DFT results

Formula	System	Method	Remark	Initial-state part of the Cu 2p3/2 shift (relative to the substrate's own line) [eV]
clean Cu2O(111)	surface Cu atom (bonded to 2 O, and to Cl of the adsorbate; 0.5 Å below the adsorbate-free surface's top heavy atom) beside reacted Si2Cl6 (split into Cl4Si2 (on Cu and O) and 2 × Cl (on Cu)), at a coverage of 0.81/nm²	r2SCAN ΔSCF on r2SCAN+rVV10 geometries	its lab check passed, but had no case like this; another termination may be more stable; the surface is metastable, as it has a lower form; other products may be lower; less sure for a transition metal in a compound	-0.57